PBE+D3(BJ) predicts that rhombohedral gallium(III) selenide (Ga2Se3) (R-3m) (remark: without LO-TO splitting) has a highest Γ-point phonon frequency of 237 cm^-1.